(001) SrY2Se4 surface (Pnma); r²SCAN+rVV10; E_surf 0.72 J/m2
Ti3Ru4Si (R-3m), (11-23) surface; DFT-r2SCAN; E_surf 3.00 J/m2
(210) CuAu-ordered GaAs0.5P0.5 surface; DFT-r2SCAN; E_surf 0.99 J/m2
(001) Ca2Si5N8 surface (Cc); r²SCAN+rVV10 (remark: may be polar); E_surf 2.37 J/m2
(210) TiPtSi surface (Pnma); DFT-r2SCAN; E_surf 1.89 J/m2
GaAl3N4 (Pm), (013) surface; DFT-r2SCAN; E_surf 2.37 J/m2
(20-1) Ag2Ga2SeS3 surface (C2); DFT-r2SCAN; E_surf 0.43 J/m2
(10-12) Mg2ZnO3 surface (P-3m1); DFT-r2SCAN; E_surf 1.00 J/m2
Cu2In2SeS3 (C2), (110) surface; DFT-r2SCAN; E_surf 0.48 J/m2
(11-1) SrLa2WO7 surface (P21/c); DFT-r2SCAN; E_surf 0.99 J/m2
(312) Cu2ZnIn2S5 surface (Cm); DFT-r2SCAN; E_surf 0.53 J/m2
(10-13) TaZn2 surface (P63/mmc); DFT-r2SCAN; E_surf 2.22 J/m2
(010) Sc3CuO surface (Cmcm); DFT-r2SCAN; E_surf 1.47 J/m2
(102) LuZnAsO surface (P4/nmm); DFT-r2SCAN; E_surf 0.75 J/m2
(101) NdPdBi2 surface (P4/nmm); r²SCAN+rVV10; E_surf 0.92 J/m2
(110) Na6SnBr8 surface (Fm-3m); DFT-r2SCAN; E_surf 0.21 J/m2